rammelsbergite (NiAs2) in Pnnm, (001) surface, 7.1 Å film by DFT-PBEsol -> electronic density of states near the Fermi level (within about 0.2 eV) 0.551 states/eV per atom
C4 Mo1 Si3 in No. 156 by revPBE -> electronic density of states near the Fermi level (within about 0.2 eV) 0.249 states/eV per atom
B1 InN, (001) surface, film thickness 9.3 Å by DFT-PBEsol (remark: doubtful) -> electronic density of states near the Fermi level (within about 0.2 eV) 0.063 states/eV per atom
zinc germanide (Zn₃Ge) in No. 139 by DFT-r2SCAN -> electronic density of states near the Fermi level (within about 0.2 eV) 0.305 states/eV per atom, average band velocity magnitude at EF 13.39 10⁵ m/s
NiAl2 in P-3m1, (11-20) surface, 11.1 Å film by DFT (LDA) (remark: doubtful) -> electronic density of states near the Fermi level (within about 0.2 eV) 0.511 states/eV per atom
Mn-Au-Al compound Mn₂AuAl in No. 47 by WC -> electronic density of states near the Fermi level (within about 0.2 eV) 0.804 states/eV per atom, average band velocity magnitude at EF 3.094 10⁵ m/s, spin polarization near the Fermi level -43.98 %, maximum local spin moment 2.888 μB
cobalt tungsten phosphide (CoWP) in No. 62, (001) surface, film thickness 10.1 Å by DFT-PBE -> electronic density of states near the Fermi level (within about 0.2 eV) 0.653 states/eV per atom
BeFeNiSi in F-43m by DFT-PBE -> electronic density of states near the Fermi level (within about 0.2 eV) 0.493 states/eV per atom, average band velocity magnitude at EF 2.912 10⁵ m/s
Ge1 O4 V1 in No. 65 by DFT-PBEsol -> electronic density of states near the Fermi level (within about 0.2 eV) 0.504 states/eV per atom, spin polarization near the Fermi level 92.90 %, maximum local spin moment 0.906 μB
thorium palladium silicide (ThPd₂Si₂), film, in (100) orientation,, ~10 Å thick, outermost Pd replaced by Fe by DFT-r2SCAN (remark: doubtful) -> electronic density of states near the Fermi level (within about 0.2 eV) 0.732 states/eV per atom
Au in No. 225, (001) surface, film thickness 6.2 Å by DFT-PBE -> electronic density of states near the Fermi level (within about 0.2 eV) 0.364 states/eV per atom
BaCa in Pm-3m, (110) surface, 16.4 Å film by WC -> electronic density of states near the Fermi level (within about 0.2 eV) 1.345 states/eV per atom
Ti, film, in (11-20) orientation,, ~7 Å thick, outermost Ti replaced by Al by DFT-PBEsol -> electronic density of states near the Fermi level (within about 0.2 eV) 0.927 states/eV per atom
CaF2-type NiSi₂ by DFT-PBEsol -> electronic density of states near the Fermi level (within about 0.2 eV) 0.305 states/eV per atom, average band velocity magnitude at EF 6.801 10⁵ m/s
calcium nickel silicide (CaNi₂Si₂) in No. 139, (100) surface, film thickness 6.0 Å by DFT (LDA) -> electronic density of states near the Fermi level (within about 0.2 eV) 0.563 states/eV per atom
Co in Fd-3m, (111) surface, 5.6 Å film by DFT-PBEsol -> electronic density of states near the Fermi level (within about 0.2 eV) 1.315 states/eV per atom, spin polarization near the Fermi level -66.20 %, maximum local spin moment 1.868 μB
Y-Ga compound YGa₃ in No. 194 by DFT-PBEsol (remark: doubtful) -> electronic density of states near the Fermi level (within about 0.2 eV) 0.239 states/eV per atom
pyrite-type CuS₂, (001) surface, film thickness 8.6 Å by r2SCAN+D3(BJ) -> electronic density of states near the Fermi level (within about 0.2 eV) 0.540 states/eV per atom
cobalt nickel silicide (CoNiSi₄) in No. 12, (001) surface, film thickness 19.2 Å by WC -> electronic density of states near the Fermi level (within about 0.2 eV) 0.280 states/eV per atom
zirconium titanium silicide (ZrTiSi₄) in No. 22 by optB88-vdW -> electronic density of states near the Fermi level (within about 0.2 eV) 0.364 states/eV per atom
Fe-Ni compound Fe₄Ni, film, in (100) orientation,, thickness ≈ 12 Å, indexed as {211} in the underlying cubic cell, Ru substituted for the outermost Fe by DFT-PBEsol -> electronic density of states near the Fermi level (within about 0.2 eV) 1.410 states/eV per atom, spin polarization near the Fermi level -1.01 %, maximum local spin moment 2.408 μB
yttrium rhodium germanide (YRh₂Ge₂) in No. 139, (100) surface, film thickness 6.1 Å by DFT-PBEsol -> electronic density of states near the Fermi level (within about 0.2 eV) 0.583 states/eV per atom
platinum silicide (Pt₂Si) in No. 139, (100) surface, film thickness 3.9 Å by DFT-PBE (remark: doubtful) -> electronic density of states near the Fermi level (within about 0.2 eV) 0.429 states/eV per atom
hafnium tantalum niobium carbide (HfTaNbC₃) in No. 107, (110) surface, film thickness 6.8 Å by rSCAN -> electronic density of states near the Fermi level (within about 0.2 eV) 0.219 states/eV per atom
niobium molybdenum arsenide (NbMoAs₂) in No. 11, (010) surface, film thickness 6.9 Å by DFT-PBE -> electronic density of states near the Fermi level (within about 0.2 eV) 0.660 states/eV per atom
hcp Ru, (10-10) surface, film thickness 4.7 Å by LDA (VWN) -> electronic density of states near the Fermi level (within about 0.2 eV) 1.442 states/eV per atom
CrGeTe2 in Pnnm, (001) surface, 8.2 Å film by vdW-DF-cx -> electronic density of states near the Fermi level (within about 0.2 eV) 0.262 states/eV per atom, spin polarization near the Fermi level 99.74 %, maximum local spin moment 3.782 μB
strontium iron oxide (SrFe₂O₃) in No. 65, (100) surface, film thickness 5.8 Å by revPBE -> electronic density of states near the Fermi level (within about 0.2 eV) 0.584 states/eV per atom, spin polarization near the Fermi level -96.84 %, maximum local spin moment 3.494 μB
lead germanide (PbGe) in No. 216, (110) surface, film thickness 9.1 Å by DFT-PBE (remark: doubtful) -> electronic density of states near the Fermi level (within about 0.2 eV) 0.174 states/eV per atom
platinum palladium silicide (PtPdSi₂) in No. 31, (100) surface, film thickness 7.1 Å by DFT-PBE -> electronic density of states near the Fermi level (within about 0.2 eV) 0.385 states/eV per atom
iron tin arsenide (FeSnAs) in No. 31 by DFT-PBEsol -> electronic density of states near the Fermi level (within about 0.2 eV) 0.718 states/eV per atom
Ti-W compound TiW₂ in No. 12, (001) surface, film thickness 9.0 Å by r2SCAN+SOC -> electronic density of states near the Fermi level (within about 0.2 eV) 0.895 states/eV per atom